Calculated properties

According to spin-polarized r2SCAN+rVV10 on geometries relaxed without spin, (001)-oriented polar orthorhombic Hf0.5Zr0.5O2 (space group Pca2_1) between short-circuited (110)-oriented molybdenum electrodes (8 cation planes thick, ordered alloy, bcc Mo strained to fit the film, abrupt single-domain model, polarization counted from cubic fluorite, with Mo in place of all the outermost cations and 1 O added for each outermost cation at its top interface, polarized toward the top interface) (remark: the same calculation in HSE06 missed its lab check) has an electron barrier (interface that the polarization points away from) of 1.65 eV, an electron barrier (interface that the polarization points toward) of 2.37 eV, a hole barrier (interface that the polarization points away from) of 2.97 eV and a hole barrier (interface that the polarization points toward) of 2.26 eV.

At the binary-encounter-Bethe (BEB) theory on G0W0 levels//ωB97X-D3(BJ) level, gaseous SiPh(OMe)2 (name: dimethoxo(phenyl)silicon) (remark: not checked against measurements) shows an electron energy at the peak of the ionization cross section of 74 eV.

At the r2SCAN+rVV10//rev-vdW-DF2 level, adsorbed CHCHCCHCCH on Ir(100) (remark: the same calculation in rev-vdW-DF2 missed its lab check) shows a formation energy (against CH4(g) and H2(g)) of 4.89 eV.

According to r2SCAN+rVV10 on rescaled r2SCAN geometries, the bound He–vacancy pair, with the vacancy on the W site, in cubic tungsten mononitride [Pm-3m] (4-fold N-coordinated He, E_f(V_W) included, relative to He(g) and removed W in its elemental phase) (remark: not checked against measurements) has a solution energy (without zero-point energy) of 5.47 eV and a solution energy (with zero-point energy from r2SCAN) of 5.58 eV.

At the transition-state theory on rev-vdW-DF2//r2SCAN+rVV10 level, the reaction Ge-H* + WF6 → Ge-WF5* + HF (ligand exchange on a hydrogen-ended surface) on Ge(111) with each top-layer Ge atom bearing one H (in-plane supercell area 1.25 nm²) (remark: not checked against measurements) shows a log10 of the rate of crossing the barrier in s⁻¹ (from the gas at 1 Torr, per free site, 100 °C) of -17.5, a log10 of the rate of crossing the barrier in s⁻¹ (from the gas at 1 Torr, per free site, 200 °C) of -13.4, a log10 of the rate of crossing the barrier in s⁻¹ (from the gas at 1 Torr, per free site, 300 °C) of -10.8, a log10 of the rate of crossing the barrier in s⁻¹ (from the gas at 1 Torr, per free site, 400 °C) of -8.9, a log10 of the rate constant of crossing the barrier in s⁻¹ (from the adsorbed state, 100 °C) of -10.2 and a log10 of the rate constant of crossing the barrier in s⁻¹ (from the adsorbed state, 200 °C) of -5.6.

At the r2SCAN level, a complex of a Mg-on-Ga substitution and Li in an interstitial position in gallium(III) arsenide (most stable configuration of each charge state) shows a lowest principal value of the elastic dipole (positive if it expands the crystal) (charge 0) of 5.7 eV, a middle principal value of the elastic dipole (positive if it expands the crystal) (charge 0) of 7.1 eV and a highest principal value of the elastic dipole (positive if it expands the crystal) (charge 0) of 7.2 eV.

According to r2SCAN+rVV10, the (10-10) face of trigonal hafnium(IV) selenide [P-3m1] (1T polytype, 16.2 Å slab, relaxed in the 1×1 cell, cut between atomic planes 1.08 Å apart, with Se outermost on both sides, for the Se atom 2.36 Å below the outermost atom) has an outward displacement from the bulk site of 0.05 Å, a lateral displacement from the bulk site of 0.10 Å, a Bader charge of -1.04 e and a shortest Se-Hf distance of 2.635 Å.

According to r2SCAN+rVV10, the ligand transfer Cl* + Hacnac → acnac* + HCl (acnac = 4-iminopent-2-en-2-olate), which hands acnac to a top Mg atom (originally bonded to 5 Cl) on MgCl2(10-14) slab (1.56 nm² slab cell) (remark: not checked against measurements; the product has a lower form) has a reaction energy (from the separated reactants to the separated products) of 0.55 eV and a desorption energy of the gaseous product of 0.49 eV.

According to r2SCAN on r2SCAN+rVV10 geometries, intact adsorbed CF4 on bare β-Si3N4(0001) (coverage 0.67 per nm²) (remark: the surface is metastable, as it has a lower form; at best metastable, as a reacted form is lower) has a shift of the vacuum level by the adsorbate (relative to the adsorbate-free surface) of -0.53 eV.

At the optB88-vdW//rev-vdW-DF2 level, the splitting of surface-bound BCl into adsorbed boron and chlorine atoms on Rh(100) (remark: the same calculation in rev-vdW-DF2 missed its lab check; the saddle has no imaginary mode on a rigid slab) shows an activation barrier from the adsorbed reactant of 0.31 eV.

According to HSE06 on r2SCAN geometries, a Zn atom (bonded to 4 O; 3.64 Å from the defect) at an O vacancy holding one H (charge +1; as H on metal; the missing O was bonded to 4 Zn; nearest metals Zn at 1.9 Å, Zn at 2.0 Å, Zn at 2.1 Å, Zn at 3.1 Å and Zn at 3.1 Å) in amorphous oxide of In and Zn in the atomic ratio 1:5 (remark: such values missed their lab check; a learned potential made the glass) has a quadrupole coupling C_Q of ⁶⁷Zn of 29.5 MHz.

According to RPBE on rescaled rev-vdW-DF2 geometries, Ti substituting for one N atom in the outermost layer of the TiN(100) surface (Ti moves off-site on relaxation) (remark: the same calculation in rev-vdW-DF2 missed its lab check on pure metals; magnetic, but relaxed without spin; metastable, as the impurity lies lower away from the site; reference state: run without spin, though it may be magnetic) has a segregation energy (from the like site 4.3 Å deep, negative if this site is favored) of -3.85 eV.

At the r2SCAN level, interstitially incorporated Ni in amorphous Hf2Si2O5N2 (net charge +1, mean of per-cell minimum-energy sites) (remark: this method missed its lab check; a learned potential made the glass) shows a distance from Ni to its nearest atom of 2.00 Å.

At the HSE06 on r2SCAN geometries level, an O atom (neighbours Ga at 1.87 Å (which has 3 O), Zn at 1.87 Å (4 O), Zn at 1.96 Å (4 O); 3.17 Å from the defect) at an O vacancy holding one H (charge 0; as H on metal; the missing O was bonded to 3 Ga; nearest metals Ga at 1.7 Å, Ga at 2.0 Å, Ga at 2.0 Å, Zn at 3.5 Å and Ga at 3.5 Å) in amorphous oxide of Ga and Zn in the atomic ratio 2:1 (remark: not checked against measurements; a learned potential made the glass; this form is never the stable one in HSE06) shows an isotropic ¹⁷O hyperfine coupling of -69.9 MHz, a principal ¹⁷O hyperfine value (smallest in size) of -56.0 MHz, a principal ¹⁷O hyperfine value (middle in size) of -56.2 MHz and a principal ¹⁷O hyperfine value (largest in size) of -97.4 MHz.

According to rev-vdW-DF2, a 3-atom Fe cluster on hydroxylated monoclinic HfO2(-111), with 2.3 terminal OH and 2.3 bridging OH per nm² (prior to any reaction with the substrate) (remark: the same calculation in r2SCAN+rVV10 missed its lab check; may include a change of the surface itself; rests on an intact structure that is metastable against reacting with the surface) has an energy of the heaped or upright form less the flat-lying form of 0.69 eV.

At the harmonic transition-state theory on rev-vdW-DF2 level, the reaction RuCp2* → Ru(cyclo[CCHCHCHCH])(Cp)* + H* on Ru(0001) precovered with 3.8 CO per nm² (slab cell with a surface area of 1.59 nm²) (remark: this method missed its lab check on clean surfaces' barriers; any barrier to entering the layer is left out; may be too fast, as any rise to the separated fragments isn't counted) shows a log10 of the reaction probability per collision from the gas (300 °C, if the layer doesn't block it) of 0.0.

According to HSE06 on r2SCAN geometries, an O atom (bonded to 4 In; to 3 In without the defect; 2.74 Å from the defect) at an O vacancy holding two H (charge 0; as two H on metals; the missing O was bonded to 1 In and 2 Zn; nearest metals Zn at 1.9 Å, In at 2.1 Å, Zn at 2.1 Å, Zn at 2.8 Å and Zn at 3.0 Å) in In-Ga-Zn oxide (amorphous, 5:1:6 metal atomic ratio) (remark: such values missed their lab check; a learned potential made the glass; includes a lasting rearrangement of the glass) has a quadrupole coupling C_Q of ¹⁷O of 3.43 MHz.

At the PBE0-D3(BJ)/SMD//B3LYP-D4 level, the wet-etch step in which aqueous HF2⁻ breaks the Si-O bond of the SiO2 cluster model Si(OSiH3)F2-OSiH3 (2 additional explicit water molecules, 1 M etchant, associative mechanism) (remark: this method missed its lab check; the change with temperature is unreliable) shows a log10 of the Eyring rate per bond in s⁻¹ (80 °C, 1 mol/L of etchant) of 5.2.

According to ωB97M-V/SMD//B3LYP-D4 with 12 explicit outer waters plus a DLPNO-CCSD(T) correction found without them, the reaction of [WO3(C2H4NO2)(OH)]²⁻ with C2H5NO2 in water to give [WO3(C2H4NO2)2]²⁻ and H2O (ligand, in any protonation state: glycinate) (remark: not checked against measurements, and ωB97M-V/SMD's mean absolute error on binding constants is 2.5 log units) has a log10 of the equilibrium constant at 25 °C of 0.7.

At the ωB97X-D3(BJ) level, the homogeneous gas reaction in which TaH3I2 and SiH4 swap ligands to yield TaH4I and SiH3I shows a Ta-I distance (reacting bond in the first reactant) of 2.59 Å, a Ta-I Mayer bond order (reacting bond in the first reactant) of 1.25, a Hirshfeld charge on the Ta in the first reactant of 0.38 e, a Si-H distance (reacting bond in the second reactant) of 1.48 Å, a Si-H Mayer bond order (reacting bond in the second reactant) of 0.96 and a Hirshfeld charge on the Si in the second reactant of 0.29 e.

At the ωB97M-V//r2SCAN+rVV10 level, the reaction O-H* + O-Zr(NEtMe)3* → (O)2Zr(NEtMe)2* + HNEtMe (later ligand exchange; following O-H* + Zr(NEtMe)4 → O-Zr(NEtMe)3* + HNEtMe; the grafted Zr is bonded to one O and one OH of the surface) on hydroxylated (0001) slab of hexagonal La2O3 bearing 10.0 OH per square nanometer of surface (in-plane supercell area 1.20 nm²) (remark: not checked against measurements) shows a reaction energy (to the separated products) of 0.36 eV, a reaction energy (to the separated products, at the best site found) of 0.28 eV, a reaction energy (to the adsorbed products, before desorption) of -0.59 eV and a desorption energy of the gaseous product of 0.95 eV.

According to r2SCAN+rVV10, V_O near the SiO2/Si0.5Ge0.5(001) interface, Si0.5Ge0.5 strained to Si (0.9 Å into the Si0.5Ge0.5 from interface 1, total charge 0, reaction: Si-Si + H2O → Si-OH + H-Si) (remark: one path at one site in one model; the bonds that change differ from those named; the reactants have a lower arrangement; not checked against measurements) has a forward barrier of 0.32 eV and a reaction energy (final less initial state) of -1.17 eV.

At the HISS level, F_i point defect near the interface of a-Al2O3 on a-InGaZn4O7 (5.3 Å inside a-Al2O3 from interface 1, Al coordination number 2 (q = +1) and 1 (q = -1)) (remark: one site in one model; includes a wider rearrangement of the stack; involves a charge at which the stack's own anions bond to each other; its depth differs with its charge; the same calculation in HSE06 missed its lab check) shows an effective correlation energy U (charge 0) of 0.00 eV.

At the RPBE//rev-vdW-DF2 level, Cl-precovered Mo(321) (7.2 Cl per nm²) with adsorbed HCOOH (slab cell with a surface area of 1.11 nm²) (remark: the same calculation in rev-vdW-DF2 missed its lab check on clean surfaces; the layer rearranges into a higher form than its reference, and a lower one may exist) shows an adsorption energy (negative if bound) of 0.34 eV and a change in adsorption energy from the clean surface (positive if weaker) of 1.41 eV.

At the r2SCAN level, Ir self-diffusion along the coincidence interface of Ir(111) with O-terminated α-quartz SiO2(0001) (commensurate 13:4 interface supercell, rotated 13.9°, SiO2 strained -0.4%/-0.4%) (remark: this method missed its lab check; an idealized interface; metastable, as the host can rebuild around the defect) shows a formation energy of the Ir vacancy of 0.28 eV and a formation energy of the Ir self-interstitial of 0.80 eV.

At the ωB97M-V//ωB97X-D3(BJ) level, Ir(acac)(cod) + H2O2 → Ir(OOH)(cod) + Hacac (gas phase) (Hacac: acetylacetone (enol), acac: acetylacetonate, cod: 1,5-cyclooctadiene) (remark: this method missed its lab check on activation energies; the saddle lies below the separated products) shows an activation enthalpy at 298 K (from separated reactants, singlet path) of 35.1 kJ/mol.

At the r2SCAN+rVV10 level, the band of the antisymmetric deformation of SiH3 bonded to O (2 modes per cell) at the reacting site after the step O-H* + SiH3(NiPr2) → O-SiH3* + HNiPr2 on amorphous SiO2 with 4.1 OH per nm² (1.5 nm² cell) (remark: not checked against measurements; one small patch, and a learned potential made the glass; the product may have lower forms) shows an infrared intensity (per cell, field normal to the surface) of 42 km/mol.

According to r2SCAN+rVV10 with HSE06 band edges, K in an interstitial position in tetragonal ordered Mg0.5Zn0.5Se [P-4m2] (ordered alloy, chemical potentials referenced to the elemental phases) (remark: a lower state may be missing; not checked against measurements) has a formation energy with Fermi level in mid gap of 0.74 eV and a most stable charge with Fermi level in mid gap of 1 e.

At the r2SCAN with HSE06 band edges level, a K-on-In substitution in cubic ordered In0.25Al0.75As [P-43m] (atomically ordered alloy, growth limit most favourable to defect formation, potassium and indium chemical potentials of -1.18 and -0.63 eV, respectively, measured from the elements) (remark: not checked against measurements) shows a formation energy with Fermi level at valence band top (charge +1) of 3.33 eV, a formation energy with Fermi level at valence band top (charge 0) of 3.79 eV, a formation energy with Fermi level at valence band top (charge -1) of 4.54 eV, a formation energy with Fermi level at valence band top (charge -2) of 5.85 eV and a formation energy with Fermi level in mid gap of 3.47 eV.

According to ωB97M-V with measured sublimation enthalpies, the overall reaction WF6(g) + 6 Zn(C2H5)2(g) → W(s) + 6 Zn(C2H5)F(g) + 6 C2H4(g) + 3 H2(g) (remark: this method missed its lab check) has a reaction enthalpy at 298 K of 3.47 eV.

According to r2SCAN, an O atom (bonded to 1 In and 2 Ga; to 2 In and 2 Ga without the defect; 2.53 Å from the defect) at interstitial H (charge -1; as H on metal; nearest metals In at 1.8 Å, In at 1.9 Å, Ga at 2.9 Å, Ga at 3.0 Å and Ga at 3.1 Å) in amorphous In-Ga-Zn oxide (In:Ga:Zn = 3:2:1) (remark: not checked against measurements; a learned potential made the glass; usually not the lowest form at this charge; includes a lasting rearrangement of the glass; without the cell's charged background, about 0.2 eV higher per unit of positive charge; with the core hole its sign may differ) has an initial-state O 1s binding-energy shift (relative to its element's mean in the defect-free film) of -0.12 eV and an initial-state O 1s binding-energy shift (relative to the same atom without the defect) of -0.37 eV.

According to RPBE, diffusion of the pair of substitutional P and a vacancy on Rh sites along the Σ5 (310)[001] symmetric tilt grain boundary in CsCl-type RhAl (remark: not checked against measurements) has a migration barrier (along [001]) of 1.77 eV.